First-principles data

formula; case; method; remark; volume [Å³/atom]
orthorhombic yttrium chromite; (100) biaxial strain, ε = +2%; r2SCAN; not the ground state; 11.2